DFT results

Compound  Space group  System  Theory  Remark  Result
CaCuF6  No. 148  ε_biax = +1.6% in the (0001) plane, all other strains zero  r2SCAN  -  magnetic moment 0.12 μB/atom
Hf2WPt  Fm-3m  -  r²SCAN+D3(BJ)  -  calculated band gap 0.00 eV
MnP-type nickel germanide  -  -  r²SCAN+rVV10  -  density of states within about 0.4 eV of the Fermi level 0.302 states/eV per atom
ZrRuFeSn  No. 216  -  PBEsol  -  density of states within about 0.2 eV of the Fermi level 0.176 states/eV per atom; mean Fermi velocity 2.049 10⁵ m/s
VGe2  I4/mmm  -  PBEsol  -  resistivity times mean free path, ρλ (in the basal plane) 11.66 10⁻¹⁶ Ω m²; resistivity times mean free path, ρλ (along c) 16.16 10⁻¹⁶ Ω m²
BaLaAgS3  No. 63  +3% axial strain along [001] at fixed cross-section  MACE-MPA-0 (machine-learned potential)  -  energy relative to the unstrained cell 5.191 meV/atom; uniaxial stress, positive in tension 1.998 GPa
Mg6SeTe5  No. 146  -  r2SCAN  -  electron effective mass 0.21 m_e
ordered NiSn1.25Ge0.75  No. 215  +2.4% uniaxial strain parallel to [001]  PBEsol+DMFT  -  largest lasting moment of a d shell in the paramagnet 0.037 μB; largest instantaneous moment of a d shell 0.957 μB; mass enhancement of the quasiparticles 1.136
TlInMo2O8  No. 164  -  SevenNet-0 (machine-learned potential)  -  lowest optical phonon at the zone centre (negative if imaginary) -43.33 cm⁻¹
NaLuPo2  No. 166  +1.6% uniaxial strain parallel to [11-20]  r2SCAN  without LO-TO splitting  highest zone-center phonon 147 cm-1
Zr2Te  No. 194  -  LDA  -  density of states within about 0.2 eV of the Fermi level 0.429 states/eV per atom
AgInTe2O8  No. 12  biaxially strained by +1.5% in the (001) plane  PBEsol  doubtful: it relaxed to a cell whose proportions differ from the given one's by over 8%  calculated band gap 0.00 eV